{"formula": "Ge(100)-(2×1), with one H on each dimer atom", "case": "GeCl4 adsorbed, 1.28 nm² cell", "xc": "r²SCAN+rVV10", "minimum Ge(molecule)–H(surface) distance [Å]": 3.03}